crystal & case & functional & remark & lattice thermal conductivity κ$_L$ at 300 K for a boundary mean free path of 20 nm [W/m-K] & lattice thermal conductivity κ$_L$ at 300 K for a boundary mean free path of 100 nm [W/m-K] & lattice thermal conductivity κ$_L$ at 300 K for a boundary mean free path of 1000 nm [W/m-K] \\
\hline
4H-silicon carbide & Ga on the C site, 4H polytype, hexagonal (h) C site, charge +1, 2 unpaired electrons, no free-carrier scattering, 1e20 defects/cm³, averaged over directions & PBEsol (partly with r2SCAN force constants) + T-matrix and Boltzmann transport & the same calculation in r2SCAN missed its lab check on dopants that give free carriers; the defect's scattering is probably a little low; leaves out scattering by the defect's spin or reorientation; from a small supercell, whose images affect the defect strongly; sensitive to a small gap between the defect's levels & 21.2 & 39.1 & 59.6 \\